{"compound": "Ir(001)/BaSO4(001) stack", "method": "r2SCAN+rVV10", "remark": "this method failed a lab check: a work of adhesion's change between two substrates", "work of separation [J m-2]": 0.680, "effective work of adhesion min(W_sep, 2γ_metal) [J m-2]": 0.676, "contact angle θ [degrees]": 144}
{"compound": "Fm-3m NiO(100) on Fd-3m Si(100)", "method": "r2SCAN+rVV10", "shortest interatomic distance across the interface [angstrom]": 1.73, "interface dipole potential [eV]": -1.11}
{"compound": "film of orthorhombic ZrTe5(010) on face-centered cubic Pd(110)", "method": "r2SCAN+rVV10", "work of separation [J m-2]": 2.00, "shortest interatomic distance across the interface [angstrom]": 2.55, "contact potential difference (CPD) [eV]": -0.395}
{"compound": "monolayer MgI2 stacked on monolayer PtSeS", "method": "r2SCAN+rVV10", "Eb [meV/Å^2]": 11.2, "interfacial distance [angstrom]": 3.58, "interface dipole energy [eV]": -0.160}
{"compound": "film of cubic ZrC(100) on trigonal BaMg2Sb2(0001), coincidence cell 2", "method": "r2SCAN+rVV10", "shortest interatomic distance across the interface [angstrom]": 2.12, "interface dipole potential [eV]": 0.966}
{"compound": "CdS0.75Te0.25/In0.6875Ga0.3125As on Cd0.25Mg0.75Se(110)", "method": "HSE06+SOC", "remark": "this method failed a lab check: barrier for electrons", "electron barrier from CdS0.75Te0.25 into In0.6875Ga0.3125As [eV]": -0.304}
{"compound": "film of orthorhombic Ag2GeO3(001) on orthorhombic Si2CN4(100)", "method": "r2SCAN+rVV10", "work of separation [J m-2]": 1.82, "shortest interatomic distance across the interface [angstrom]": 1.62, "interface dipole potential [eV]": -1.21}
{"compound": "film of hexagonal Ta2GaC(0001) on cubic Co2MnSi(111)", "method": "r2SCAN+rVV10", "work of separation [J m-2]": 5.14, "shortest interatomic distance across the interface [angstrom]": 2.29, "contact potential difference (CPD) [eV]": 1.29}
{"compound": "P63/mmc RhTe(10-11) on P-62m CaAgAs(10-10)", "method": "r2SCAN+rVV10", "shortest interatomic distance across the interface [angstrom]": 2.43}
{"compound": "film of cubic Laves phase LuIr2(110) on cubic InP(110)", "method": "r2SCAN+rVV10", "shortest interatomic distance across the interface [angstrom]": 2.29, "interface dipole potential [eV]": 0.303}
{"compound": "R-3c GaF3(01-12) on Pca21 HfO2(100)", "method": "r2SCAN+rVV10 with HSE06 band edges", "hole barrier from GaF3 into HfO2 [eV]": -2.08, "electron barrier from HfO2 into GaF3 [eV]": -0.359}
{"compound": "Si0.9375Sn0.0625/Si0.75Ge0.25 on Si0.75Ge0.25(110)", "method": "HSE06+SOC", "electron barrier from Si0.9375Sn0.0625 into Si0.75Ge0.25 [eV]": 0.111, "hole barrier from Si0.9375Sn0.0625 into Si0.75Ge0.25 [eV]": -0.00760, "calculated bandgap of Si0.9375Sn0.0625 [eV]": 0.932, "calculated bandgap of Si0.75Ge0.25 [eV]": 1.04}
{"compound": "film of face-centered cubic Rh(110) on hexagonal BN(0001)", "method": "r2SCAN+rVV10", "remark": "this method failed a lab check: work of separation", "work of separation [J m-2]": 0.993}
{"compound": "Sn(100)/Ti-ended Ti2GaC(0001) stack", "method": "r2SCAN+rVV10", "work of separation [J m-2]": 3.37, "effective work of adhesion min(W_sep, 2γ_metal) [J m-2]": 1.19, "contact angle θ [degrees]": 0, "film–substrate separation [angstrom]": 2.32}
{"compound": "film of orthorhombic OsAs2(010) on rhombohedral Sb2TeSe2(0001)", "method": "r2SCAN+rVV10", "work of separation [J m-2]": 0.439, "shortest interatomic distance across the interface [angstrom]": 2.67}
{"compound": "film of face-centered cubic Pt(110) on tetragonal MoO2(100), coincidence cell 3", "method": "r2SCAN+rVV10", "work of separation [J m-2]": 1.50, "shortest interatomic distance across the interface [angstrom]": 1.99, "contact potential difference (CPD) [eV]": -0.680}